DFT results

(NH4)2CrF5·6H2O (space group P-3c1)
functional: r2SCAN+U+rVV10
saturation magnetic polarisation Js: 0.13 T

tetragonal Cs2Gd2Bi2S (space group I4/mmm, no. 139)
functional: r2SCAN+rVV10
saturation magnetic polarisation Js: 0.59 T
spin polarisation at the Fermi level: 85 %

rhombohedral Fe6Pd12N (space group R-3m, no. 166)
functional: r2SCAN
saturation magnetic polarisation Js: 1.07 T
spin polarisation at the Fermi level: -52 %

monoclinic Sc6C3Se2 (space group C2/m, no. 12)
functional: r2SCAN
saturation magnetic polarisation Js: 0.060 T
spin polarisation at the Fermi level: -19 %

orthorhombic Sc3Zr2Al (space group Cmmm, no. 65)
functional: r2SCAN
saturation magnetic polarisation Js: 0.060 T
spin polarisation at the Fermi level: 31 %

rhombohedral RaIrF6 (space group R-3, no. 148)
functional: r2SCAN
saturation magnetic polarisation Js: 0.096 T

monoclinic LaMnO4 (space group P2_1/c, no. 14)
functional: r2SCAN+U
saturation magnetic polarisation Js: 0.28 T

monoclinic Sr4MgAu (space group P2_1/m, no. 11)
functional: r2SCAN
saturation magnetic polarisation Js: 0.014 T
spin polarisation at the Fermi level: 2 %

Y2RhGeSi (space group C2/m)
functional: r2SCAN
saturation magnetic polarisation Js: 0.059 T
spin polarisation at the Fermi level: 20 %

trigonal CsNaTcF6 (space group P-31c, no. 163)
functional: r2SCAN
saturation magnetic polarisation Js: 0.19 T

monoclinic Na2AcNpCl8 (space group P2/m, no. 10)
functional: r2SCAN+rVV10
saturation magnetic polarisation Js: 0.15 T

orthorhombic Ni3Cu (space group Cmmm, no. 65)
functional: r2SCAN
saturation magnetic polarisation Js: 0.51 T
spin polarisation at the Fermi level: -68 %